Computed values

r2SCAN on an unrelaxed geometry taken from a crystal gives gaseous V(C12H18N)2 (C12H18N has SMILES c1c[cH-]c(CCN2CCCCC2)c1) (from the crystal with space group P21/c, Z = 2 per primitive cell) a S = 1/2 − S = 3/2 energy difference of 66 kJ mol⁻¹.